Calculated properties

- rhombohedral Sr2CuSi (No. 160): PET-OMAD-S (machine-learned potential) softest optical mode frequency at q = 0 (negative if unstable) 125.5 cm-1
- Na3Tl2Br5 (C2/m), (100) surface, 6.3 Å film: r²SCAN ionisation energy 6.36 eV